{"formula": "KCdSbBrCl5", "sg": "P1", "xc": "PET-OMAD-S (machine-learned potential)", "heat of formation [eV/atom]": -1.20}